| formula | space group | case | theory | calculated smallest direct gap [eV] |
|---|---|---|---|---|
| In3AlN4 | P-43m | +2% biaxial strain in the (001) plane, other dimensions held | HSE06 | 1.328 |
| tetragonal CsK$_{4}$CuO$_{2}$Se | #123 | -0.75% uniaxial deformation along [001] | PBEsol+D3 | 1.254 |